DFT results

DFT (r2SCAN) gives Y₃Ag₂Zn₂ in C2/m a width of the hyperbolic region of 0.00 eV and an average interband ε₂ between 800 and 2500 nm of 39.

DFT (r2SCAN) gives Nd₂Rh₂In in P4/mbm a width of the hyperbolic region of 0.00 eV and an average interband ε₂ between 800 and 2500 nm of 50.